| Compound | Symmetry | Case | Method | Remark | Result |
|---|---|---|---|---|---|
| quartz (SiO2) | P3_221, #154 | V_{O}, charge -1, spin 1/2, about C1 symmetry, nucleus: O with 2 Si at 1.60 to 1.70 Å, 3.8 Å from the atom with the most spin | r2SCAN on HSE06 geometries | a lower, rearranged state exists | electric quadrupole interaction constant eQV_zz/h of O-17 -3.99 MHz; net spin within the atom's Voronoi cell 0.082 electrons |
| m-HfO2 | - | C_{O}–V_{O} center, charge +1, spin 1/2, on the O site with 4 Hf at a mean 2.20 Å and the O site with 3 Hf at a mean 2.08 Å, about C1 symmetry, nucleus: O with 3 Hf at 2.05 to 2.12 Å, 4.4 Å from the atom with the most spin | r2SCAN on HSE06 geometries | this charge is never the stable one | electric quadrupole interaction constant eQV_zz/h of O-17 -0.96 MHz; net spin within the atom's Voronoi cell 0.019 electrons |
| β-Ga2O3 | C2/m | Si on Ga's site next to interstitial O, charge 0, spin 1/2, on the Ga site with 4 O at a mean 1.84 Å, about C1 symmetry, nucleus: O with 1 Si at 1.76 Å, 2 Ga at 1.92 to 2.02 Å and 1 O at 2.01 Å, 2.01 Å from the atom with the most spin | PBEsol on HSE06 geometries | this charge is never the stable one; the sign means little, as η is near 1 | electric quadrupole interaction constant eQV_zz/h of O-17 -2.12 MHz |
| alpha-Al2O3 | - | V_{O}, charge +1, spin 1/2, about C2 symmetry, nucleus: O with 4 Al at 1.84 to 1.99 Å, 1.84 Å from the atom with the most spin, mean of 2 alike | r2SCAN on HSE06 geometries | - | electric quadrupole interaction constant eQV_zz/h of O-17 2.44 MHz; net spin within the atom's Voronoi cell 0.015 electrons |
| monoclinic ZrO2 | - | Sb_{Zr}, charge 0, spin 1/2, about C1 symmetry, nucleus: O with 3 Zr at 2.15 to 2.23 Å and 1 Sb at 2.30 Å, 2.3 Å from the atom with the most spin | r2SCAN on HSE06 geometries | this charge is never the stable one | electric quadrupole interaction constant eQV_zz/h of O-17 -2.16 MHz; net spin within the atom's Voronoi cell 0.127 electrons |
| InGaZnO4 | P2/m, #10 | H_{i}–O_{i} center, Ga and Zn ordered in rows, charge 0, spin 1/2, about C1 symmetry, nucleus: O with 1 Ga at 1.84 Å and 2 Zn at 1.95 to 2.02 Å, 2.33 Å from the atom with the most spin | r2SCAN on HSE06 geometries | this charge is never the stable one | electric quadrupole interaction constant eQV_zz/h of O-17 3.39 MHz; net spin within the atom's Voronoi cell 0.203 electrons |
| wurtzite ZnO | P63mc | Mn on Zn's site, charge +1, spin 2, about Cs symmetry, nucleus: O with 1 Mn at 1.89 Å and 3 Zn at 2.00 to 2.06 Å, 1.89 Å from the atom with the most spin, mean of 2 alike | r2SCAN on HSE06 geometries | - | electric quadrupole interaction constant eQV_zz/h of O-17 -1.79 MHz; net spin within the atom's Voronoi cell 0.060 electrons |
| HfZrO4 | Pc, #7 | Ga_{Hf}, polar orthorhombic phase, Hf and Zr in alternate (001) planes, charge 0, spin 1/2, about C1 symmetry, nucleus: O with 1 Hf at 2.03 Å, 1 Ga at 2.05 Å and 1 Zr at 2.15 Å, 2.55 Å from the atom with the most spin | r2SCAN on HSE06 geometries | a lower, rearranged state exists | electric quadrupole interaction constant eQV_zz/h of O-17 -1.97 MHz; net spin within the atom's Voronoi cell 0.107 electrons |
| hafnon (HfSiO4) | - | N_{O}–H_{i} center, charge -1, spin 1/2, about C1 symmetry, nucleus: O with 1 Si at 1.61 Å and 2 Hf at 2.18 to 2.19 Å, 2.19 Å from the atom with the most spin | r2SCAN on HSE06 geometries | this charge is never the stable one; the sign means little, as η is near 1 | electric quadrupole interaction constant eQV_zz/h of O-17 -2.51 MHz |
| bixbyite In2O3 | Ia-3, #206 | Co_{In}, charge 0, spin 2, on the In site with 6 O at a mean 2.18 Å, about S6 symmetry, nucleus: O with 1 Co at 2.06 Å and 3 In at 2.16 to 2.23 Å, 2.06 Å from the atom with the most spin, mean of 6 alike | HSE06 | the sign means little, as η is near 1 | electric quadrupole interaction constant eQV_zz/h of O-17 1.68 MHz; asymmetry parameter η 0.92 |